Simulation summary

crystal, functional, remark, thermochemical threshold energy at 0 K [eV]
gas-phase ion-pair formation e⁻ + Si(iPr)Cl2 → SiCl2⁻ + iPr⁺ + e⁻, r2SCAN-D4//ωB97X-D3(BJ), not checked against measurements, 7.87